When a VRh3(110)/trigonal La2O3(0001) stack is calculated with r²SCAN+rVV10 with HSE06 band edges (remark: this method failed a lab check: a barrier's change between two metals on one substrate), the n-type barrier height is 1.90 eV and the p-type barrier height is 3.37 eV.
When the Pb(100)/Pt2B(0001) interface is calculated with r²SCAN+rVV10, the work of separation W_sep is 2.57 J/m², the shortest distance across the interface is 2.78 Å and the CPD is -1.60 eV.
We ran HSE06 with r²SCAN's spin-orbit shift on MgPSe3/phosphorene bilayer and found that its computed Eg(phosphorene) is 1.55 eV and its computed Eg(MgPSe3) is 3.04 eV.
We ran r²SCAN on TaGa [Cmcm] and found that its theoretical density is 12.87 g/cm3, its E_hull (compound itself excluded from the hull) is 52 meV per atom, its E_coh is 5.67 eV atom⁻¹ and its density of states at the Fermi level is 0.21 per eV per atom.
We ran r²SCAN+rVV10 with HSE06 band edges on Si3Ge(110) [diamond structure (100)] deposited on t-HfO2(001) and found that its valence-band offset (Si3Ge minus HfO2) is 4.22 eV and its conduction-band offset (Si3Ge minus HfO2) is -1.26 eV.
When amorphous Al0.9Er0.1O1.5 on GaN is calculated with dielectric-dependent PBE0 (remark: a learned potential made the glass; 4f levels left out), the computed energy gap of the insulator is 7.15 eV.
We ran r²SCAN+rVV10 on the SnO(001)/Cu3TaS4(100) interface and found that its shortest distance across the interface is 2.57 Å.
We ran r²SCAN+rVV10 on Pm-3m HoRh(111) on P63/mmc Zn(0001), fit 2 and found that its work of separation W_sep is 2.96 J/m², its shortest distance across the interface is 2.49 Å and its CPD is -0.300 eV.